{"formula": "AlCu₄CoRu₂", "sg": "No. 160", "case": "zinc incorporated on the aluminum sublattice, 1 in 4", "xc": "DFT (PBEsol)", "substitution energy [eV]": 1.04}
{"formula": "AlFe₆Si", "sg": "No. 123", "case": "germanium incorporated on the silicon sublattice, 1 in 4", "xc": "mBEEF", "remark": "doubtful: it includes the strain energy of another functional's geometry", "substitution energy [eV]": 0.33}
{"formula": "sodium triniobate (NaNb₃O₈)", "sg": "No. 72", "case": "titanium incorporated on the niobium sublattice (8-fold site), 1 in 6", "xc": "DFT (r2SCAN)", "substitution energy [eV]": 2.08}
{"formula": "iron disilicide (FeSi₂)", "sg": "No. 123", "case": "lead incorporated on the silicon sublattice, 1 in 16", "xc": "DFT (PBEsol)", "substitution energy [eV]": 3.08}
{"formula": "PtLaGeSi", "sg": "No. 11", "case": "aluminum incorporated on the germanium sublattice, 1 in 8", "xc": "hybrid DFT (HSE06)", "substitution energy [eV]": 0.15}
{"formula": "CuAgAsO₄", "sg": "No. 82", "case": "platinum incorporated on the silver sublattice, 1 in 4", "xc": "MACE-MPA-0 (machine-learned potential)", "substitution energy [eV]": 0.95}
{"formula": "orthorhombic PZO", "case": "gallium incorporated on the lead sublattice (8-fold site), 1 in 8", "xc": "DFT (PBEsol)", "substitution energy [eV]": 0.86}
{"formula": "Ti₃Hf₃GeSi₂", "sg": "No. 157", "case": "tantalum incorporated on the hafnium sublattice, 1 in 9", "xc": "DFT (PBEsol)", "substitution energy [eV]": 0.33}
{"formula": "Mo₂NbHf₃N₆", "sg": "No. 146", "case": "tungsten incorporated on the niobium sublattice, 1 in 4", "xc": "DFT (r2SCAN)", "substitution energy [eV]": 1.59}
{"formula": "AuRb₄I₂Cl", "sg": "No. 10", "case": "fluorine incorporated on the chlorine sublattice, 1 in 4", "xc": "DFT (PBEsol)", "substitution energy [eV]": -0.83}
{"formula": "SnAg₂MgTe₄", "sg": "No. 82", "case": "lead incorporated on the silver sublattice (site 2 of 2), 1 in 8", "xc": "PET-OMat-S (machine-learned potential)", "substitution energy [eV]": 0.19}
{"formula": "B11 TiAu", "sg": "P4/nmm", "case": "Co substituting for Ti, 1 in 16", "xc": "DFT-LDA", "remark": "doubtful: it includes the strain energy of another functional's geometry", "substitution energy [eV]": 1.85}
{"formula": "AlZnLa", "sg": "No. 129", "case": "indium incorporated on the aluminum sublattice, 1 in 8", "xc": "DFT (PBEsol)", "substitution energy [eV]": 0.12}
{"formula": "Sc₈As₃Se₄", "sg": "No. 12", "case": "gallium incorporated on the arsenic sublattice (site 2 of 2), 1 in 6", "xc": "r2SCAN+SOC", "remark": "doubtful: it includes the strain energy of another functional's geometry", "substitution energy [eV]": 2.14}
{"formula": "GaRh₄Sc₃", "sg": "No. 166", "case": "copper incorporated on the rhodium sublattice (8-fold site), 1 in 16", "xc": "hybrid DFT (HSE06)", "substitution energy [eV]": 2.34}
{"formula": "W₃TaSe₆Te₂", "sg": "No. 156", "case": "phosphorus incorporated on the selenium sublattice (site 6 of 6), 1 in 18", "xc": "r2SCAN+rVV10+SOC", "remark": "doubtful: it includes the strain energy of another functional's geometry", "substitution energy [eV]": 1.14}
{"formula": "Sn₂TiS₂Se₄", "sg": "No. 164", "case": "scandium incorporated on the titanium sublattice, 1 in 4", "xc": "r2SCAN+D3(BJ)", "remark": "doubtful", "substitution energy [eV]": -0.83}
{"formula": "BaPr2CuO5", "sg": "P4/mbm", "case": "F substituting for O (4-fold site), 1 in 20", "xc": "DFT (r2SCAN)", "remark": "doubtful: it includes the strain energy of another functional's geometry", "substitution energy [eV]": -1.34}
{"formula": "Sb₄AsTe₇", "sg": "No. 164", "case": "germanium incorporated on the arsenic sublattice, 1 in 4", "xc": "BEEF-vdW", "substitution energy [eV]": -0.64}
{"formula": "pilsenite (Bi4Te3)", "sg": "R-3m", "case": "Pt substituting for Bi (6-fold site), 1 in 16", "xc": "hybrid DFT (HSE06)", "substitution energy [eV]": 0.82}
{"formula": "MnPd14Cu", "sg": "P4/mmm", "case": "Pt substituting for Pd (site 4 of 5), 1 in 28", "xc": "N12", "remark": "doubtful: it includes the strain energy of another functional's geometry", "substitution energy [eV]": -0.16}
{"formula": "Co₂CuTe₄", "sg": "No. 141", "case": "antimony incorporated on the tellurium sublattice, 1 in 16", "xc": "r2SCAN+SOC", "remark": "doubtful: it includes the strain energy of another functional's geometry", "substitution energy [eV]": 0.52}
{"formula": "Mn5Si3-type Y₅Si₃", "case": "hafnium incorporated on the yttrium sublattice (8-fold site), 1 in 20", "xc": "r2SCAN-L", "remark": "doubtful: it includes the strain energy of another functional's geometry", "substitution energy [eV]": 0.56}
{"formula": "eulytine (bismuth orthosilicate)", "case": "vanadium incorporated on the silicon sublattice, 1 in 6", "xc": "BEEF-vdW", "substitution energy [eV]": 1.65}